DFT results

* Sr2ScRuO6 [P4/mmm, No. 123], P4/mmm configuration, 67% heteroatomic pairs: r2SCAN near-Fermi-level density of states (DOS, window half-width ≈ 0.4 eV) 0.546 states/eV per atom, relative energy E_rel (reference: Fm-3m ordering) 109.9 meV atom⁻¹
* Cs2NiRhS4 [P2/c]: r2SCAN+rVV10 near-Fermi-level density of states (DOS, window half-width ≈ 0.4 eV) 0.283 states/eV per atom, electron spin polarization in an energy window around EF 91.44 %, highest spin moment of any atom 0.954 μ_B
* TiVO4 [Pmn21], on the lattice of VWO4: TM near-Fermi-level density of states (DOS, window half-width ≈ 0.4 eV) 0.223 states/eV per atom, electron spin polarization in an energy window around EF 98.18 %, highest spin moment of any atom 1.025 μ_B
* Ge5Si5C4 [R3m, No. 160]: r2SCAN near-Fermi-level density of states (DOS, window half-width ≈ 0.4 eV) 0.145 states/eV per atom
* Sn2Si5C4Ge3 [R3m], at 1 GPa: GFN1-xTB (tight binding) near-Fermi-level density of states (DOS, window half-width ≈ 0.4 eV) 0.234 states/eV per atom
* Cu8In3Sn [R3m]: LDA near-Fermi-level density of states (DOS, window half-width ≈ 0.4 eV) 0.225 states/eV per atom
* MnFe5CoGe [P2/m, No. 10], biaxial ε∥ = +3%, (100) plane: HSE06 near-Fermi-level density of states (DOS, window half-width ≈ 0.4 eV) 0.366 states/eV per atom, electron spin polarization in an energy window around EF -42.29 %, highest spin moment of any atom 3.756 μ_B
* Pt2NiAgCo8 [P2/m, No. 10], -2% uniaxial strain parallel to [010]: BEEF-vdW near-Fermi-level density of states (DOS, window half-width ≈ 0.4 eV) 1.049 states/eV per atom, electron spin polarization in an energy window around EF -69.17 %, highest spin moment of any atom 1.760 μ_B